DFT results

Calculations on one impact of a neutral 4 eV Xe atom on Pt(111) without adsorbates (incident at 45° from the normal, on a line that passes 1.17 Å from Pt at the top and 1.94 Å from Pt at the top, slab at 0 K, depths below the host's highest atom, negative above it) with r2SCAN molecular dynamics (remark: one trajectory, not a mean) yield a kinetic energy of the projectile at t = 1.3 fs of 4.07 eV, a kinetic energy of the projectile at t = 27.2 fs of 4.10 eV, a kinetic energy of the projectile at t = 53.6 fs of 4.10 eV, a kinetic energy of the projectile at t = 80.2 fs of 3.96 eV, a kinetic energy of the projectile at t = 107.7 fs of 3.49 eV and a kinetic energy of the projectile at t = 137.3 fs of 2.26 eV.
With r2SCAN molecular dynamics, we obtain for one impact of a neutral 25 eV Cl atom on bare Si(100)-p(2×2) surface with asymmetric dimers (incident along the normal, aimed at a point 0.1 Å from the highest Si atom, on a line that passes 0.10 Å from Si at the top and 1.82 Å from Si 1.4 Å below the top, slab at 0 K, depths below the host's highest atom, negative above it) (remark: one trajectory, not a mean) a kinetic energy of the projectile at t = 0.8 fs of 25.74 eV, a kinetic energy of the projectile at t = 6.1 fs of 26.31 eV, a kinetic energy of the projectile at t = 11.3 fs of 27.56 eV, a kinetic energy of the projectile at t = 16.4 fs of 27.96 eV, a kinetic energy of the projectile at t = 22.2 fs of 8.41 eV and a kinetic energy of the projectile at t = 23.3 fs of 4.24 eV.
Calculations on one impact of a neutral 8 eV He atom on W(100) without adsorbates (incident along the normal, on a line that passes 1.19 Å from W at the top and 1.11 Å from W 1.5 Å below the top, slab at 0 K, depths below the host's highest atom, negative above it) with r2SCAN molecular dynamics (remark: one trajectory, not a mean) yield a kinetic energy of the projectile at t = 24 fs of 3.80 eV, a kinetic energy of the projectile at t = 33.9 fs of 4.22 eV, a kinetic energy of the projectile at t = 46.2 fs of 6.66 eV, a kinetic energy of the projectile at t = 56.7 fs of 7.46 eV and a kinetic energy of the projectile at t = 63.5 fs of 7.51 eV.